Simulation summary

AuCuSn2 [#164], under uniaxial strain of +3% in the [1-100] direction, other dimensions fixed
functional: PBEsol
mean distance to the nearest neighbour: 2.685 Å
shortest distance from Cu to its first shell of neighbours: 2.617 Å
longest distance from Cu to its first shell of neighbours: 2.764 Å